## GeHfO4 (P-3m1), P3m1-type order, 38% pairs of dissimilar atoms
GGA-PBE results
remark: doubtful
hole mass (harmonic mean over directions): 3.354 m_e